Computed values

Task: estimate the DFT-r2SCAN result for ordered In0.6Ga0.4Sb0.6As0.4 in Imm2 (remark: doubtful: it includes the strain energy of another functional's geometry).
Answer: energy of formation -0.27 eV/atom

Task: estimate the DFT-PBE result for InAl2As3 in P3m1.
Answer: density 4.282 g/cm³, mean distance to the nearest neighbour 2.506 Å, lattice constant a 4.158 Å, lattice constant c 10.19 Å and mean distance from the As site to its 4 nearest neighbours 2.548 Å